{"compound": "an O vacancy with 2 N in place of 2 O beside it near the interface of amorphous Al2O3 on amorphous InGa3Zn2O8", "system": "0.3 Å into the amorphous InGa3Zn2O8 from interface 1", "method": "HISS", "remark": "one site in one model; the defect moves or rebonds away from this site; includes a wider rearrangement of the stack; the same calculation in HSE06 missed its lab check", "transition level above valence band of amorphous InGa3Zn2O8 (+4/+3) [eV]": 2.33}